Computed values

At the ωB97M-V//r2SCAN+rVV10 level, (1,5-cyclooctadiene)(ethylcyclopentadienyl)iridium adsorbed on α-cristobalite SiO2(101) with 4.9 single silanols per nm² (molecular adsorption, coverage 0.61 nm⁻²) (remark: the same calculation in r2SCAN+rVV10 missed its lab check) shows an E_slab+ads − E_slab − E_ads,free of -1.08 eV.